First-principles data

Cu(111) (clean surface), reaction HfCl4 → HfCl3* + Cl* at a full inhibitor layer of 1-hexene (bound by BuCHCH2 → C6H11* + ½ H2; 2.7 per nm²), in-plane cell area 1.48 nm²; optB88-vdW//r2SCAN+rVV10 (remark: not checked against measurements; the inhibitors move aside, over an unknown barrier; the top may be a constrained point on the way into the layer); apparent barrier (transition state vs. separated reactants): -0.55 eV; change in transition-state energy on inhibition, inhibited minus uninhibited, most favourable site on each surface: 0.15 eV
amorphous HfO2 with 6.7 OH per nm², H2O adsorbed on a full inhibitor layer of benzotriazole (bound by benzotriazole + OH* → C6H4N3* + H2O; 4.2 per nm²), 1.19 nm² cell, gas at 10 Pa; transition-state theory on ωB97M-V//r2SCAN+rVV10 (remark: r2SCAN+rVV10 missed its lab check on layers' densities and losses; one patch of a glass that a learned potential made); log10 of the equilibrium fractional coverage by the intact molecule at 250 °C, ignoring reactions: -2.5
Si(100)-(2×1), with one H on each dimer atom, tetraisopropoxohafnium adsorbed, 2.36 nm² cell, gas at 10 Pa; transition-state theory on rev-vdW-DF2//r2SCAN+rVV10 (remark: not checked against measurements); log10 of the equilibrium fractional coverage by the intact molecule at 250 °C, ignoring reactions: -9.2
Si0.5Ge0.5(100)-(2×1), with one H on each dimer atom, tetrakis(ethylmethylamido)hafnium adsorbed, 1.22 nm² cell; HSE06-D3(BJ)//r2SCAN+rVV10 (remark: not checked against measurements; crowded by its periodic images; one random arrangement of the alloy); molecular adsorption energy, E(surface + molecule) − E(surface) − E(molecule): -1.03 eV